At the r2SCAN+D3(BJ) level, a two-dimensional structure of MgSn3O4 in C2/m (1L) shows a calculated band gap of 2.63 eV. According to HSE06 hybrid DFT, a (100)-oriented film of PdAuSn6Sb2 (≈12-Å-thick layer with the outermost Sn substituted by Bi, indices in the ordered crystal's lattice basis) has a calculated band gap of 0.00 eV. At the r2SCAN meta-GGA level, LaIrAl2 in R3m shows a calculated band gap of 0.00 eV. According to DFT-LDA, Fe2SiGe in P21 has a calculated band gap of 0.00 eV. At the HSE06 hybrid DFT level, VS2 in P42/mnm shows a calculated band gap of 0.00 eV. According to r2SCAN meta-GGA, a (11-20) slab of La2PtSe in P63/mmc (10.3 Å thick layer) has a calculated band gap of 0.00 eV. According to r2SCAN+rVV10, a (10-10) slab of Nb2V3Al in P63/mmc (12.7 Å thick layer) has a calculated band gap of 0.00 eV. According to HISS, Ca4CuNi3Si8 in C2/m has a calculated band gap of 0.00 eV. At the DFT (PBEsol) level, the (100) surface of CaRuCuSi2 in I-4m2 (8.0 Å film) shows a calculated band gap of 0.00 eV. At the HSE06 hybrid DFT level, the (010) surface of Sr5CaO6 in C2/m (5.4 Å film) shows a calculated band gap of 2.07 eV. At the HISS level, a (100) slab of NaHgPS4 in I-4 (6.3 Å thick layer) shows a calculated band gap of 3.77 eV. At the DFT (PBEsol) level, a (11-20) slab of MgCuAs in P3m1 (6.2 Å thick layer) (remark: doubtful: the gap is so narrow that the bands may be crossed or inverted) shows a calculated band gap of 0.14 eV.